First-principles data

r²SCAN+rVV10 predicts that a neutral vacancy on the Bi sublattice (VBi) in Ba<sub>2</sub>Bi<sub>2</sub>O<sub>5</sub> (P2<sub>1</sub>/c) (bismuth-rich environment) has a defect formation enthalpy ΔH<sub>f</sub> of 4.86 eV.

HSE06 gives a neutral vacancy on the O sublattice (VO) in Ca<sub>2</sub>Ti<sub>3</sub>O<sub>8</sub> (C2/m) (oxygen-rich environment) a defect formation enthalpy ΔH<sub>f</sub> of 5.88 eV.

r2SCAN predicts that a neutral vacancy on the O sublattice (VO) in BiScO<sub>3</sub> (C2/c) (oxygen-rich environment) has a defect formation enthalpy ΔH<sub>f</sub> of 4.60 eV.

r2SCAN gives a neutral vacancy on the Ba sublattice (VBa) in Ba<sub>5</sub>Ag<sub>6</sub> (Cmmm) (barium-rich environment) a defect formation enthalpy ΔH<sub>f</sub> of 1.64 eV.

r2SCAN predicts that a neutral vacancy on the In sublattice (VIn) in AgIn<sub>2</sub>AsSe<sub>2</sub> (I-4m2) (indium-rich environment) has a defect formation enthalpy ΔH<sub>f</sub> of 3.17 eV.

r2SCAN gives a neutral vacancy on the Fe sublattice (VFe) in FeB<sub>2</sub> (Pnma) (iron-rich environment) a defect formation enthalpy ΔH<sub>f</sub> of 3.47 eV.

r2SCAN predicts that a neutral N vacancy in Ta3O6N (Cm) (N-rich) has a defect formation enthalpy ΔH<sub>f</sub> of 3.54 eV.

r²SCAN+rVV10 predicts that a neutral vacancy on the Se sublattice (VSe) in Ag<sub>3</sub>Cd<sub>2</sub>In<sub>3</sub>Se<sub>8</sub> (P-4) (selenium-rich environment) has a defect formation enthalpy ΔH<sub>f</sub> of 2.07 eV.

r²SCAN+rVV10 gives a neutral vacancy on the Fe sublattice (VFe) in Ca<sub>2</sub>FeRuSi<sub>2</sub> (P-4m2) (iron-rich environment) a defect formation enthalpy ΔH<sub>f</sub> of 0.90 eV.

r2SCAN gives a neutral vacancy on the O sublattice (VO) in pyrochlore Gd<sub>2</sub>Ti<sub>2</sub>O<sub>7</sub> (oxygen-rich environment) a defect formation enthalpy ΔH<sub>f</sub> of 5.86 eV.

r²SCAN+rVV10 predicts that a neutral vacancy on the Cu sublattice (VCu) in LuCuTe<sub>2</sub> (P3m1) (copper-rich environment) has a defect formation enthalpy ΔH<sub>f</sub> of -0.34 eV.

r2SCAN gives a neutral vacancy on the Mo sublattice (VMo) in GdMo<sub>5</sub>O<sub>8</sub> (P2<sub>1</sub>/c) (molybdenum-rich environment) a defect formation enthalpy ΔH<sub>f</sub> of 2.00 eV.

r2SCAN predicts that a neutral vacancy on the O sublattice (VO) in ErCuW<sub>2</sub>O<sub>8</sub> (P2/c) (oxygen-rich environment) has a defect formation enthalpy ΔH<sub>f</sub> of 4.79 eV.

r²SCAN+rVV10 predicts that a neutral vacancy on the Zn sublattice (VZn) in Th<sub>2</sub>AgZn<sub>3</sub> (Pmm2) (zinc-rich environment) has a defect formation enthalpy ΔH<sub>f</sub> of 1.40 eV.

r2SCAN predicts that a neutral vacancy on the Zr sublattice (VZr) in ZrFeCo (Imma) (zirconium-rich environment) has a defect formation enthalpy ΔH<sub>f</sub> of 1.95 eV.

r2SCAN gives a neutral O vacancy in HgCd2O3 (R-3m) (O-rich) a defect formation enthalpy ΔH<sub>f</sub> of 1.51 eV.

r2SCAN predicts that a neutral vacancy on the O sublattice (VO) in Ba<sub>4</sub>Nb<sub>2</sub>O<sub>9</sub> (P6<sub>3</sub>/m) (oxygen-rich environment) has a defect formation enthalpy ΔH<sub>f</sub> of 5.72 eV.

r2SCAN predicts that a neutral Cu vacancy in SrCu4Ag (Cmmm) (Cu-rich) has a defect formation enthalpy ΔH<sub>f</sub> of 0.63 eV.

r²SCAN+U predicts that a neutral vacancy on the Mo sublattice (VMo) in MoSi<sub>2</sub>O<sub>6</sub> (C2/c) (molybdenum-rich environment) has a defect formation enthalpy ΔH<sub>f</sub> of 7.06 eV.

r2SCAN gives a neutral vacancy on the O sublattice (VO) in HgTeO<sub>3</sub> (P-1) (oxygen-rich environment) a defect formation enthalpy ΔH<sub>f</sub> of 2.12 eV.

r²SCAN+rVV10 gives a neutral vacancy on the Al sublattice (VAl) in KAlTe<sub>2</sub> (I4/mcm) (aluminum-rich environment) a defect formation enthalpy ΔH<sub>f</sub> of 3.48 eV.

r²SCAN+rVV10 gives a neutral vacancy on the Ag sublattice (VAg) in Ag<sub>2</sub>SiTe<sub>3</sub> (Cmc2<sub>1</sub>) (silver-rich environment) a defect formation enthalpy ΔH<sub>f</sub> of 0.25 eV.

r²SCAN+rVV10 gives a neutral vacancy on the Ag sublattice (VAg) in Ag<sub>2</sub>CuSbS<sub>4</sub> (I-42m) (silver-rich environment) a defect formation enthalpy ΔH<sub>f</sub> of 0.61 eV.

r²SCAN+rVV10 gives a neutral vacancy on the Ti sublattice (VTi) in PbTi<sub>3</sub>O<sub>7</sub> (P2<sub>1</sub>/m) (titanium-rich environment) a defect formation enthalpy ΔH<sub>f</sub> of 12.37 eV.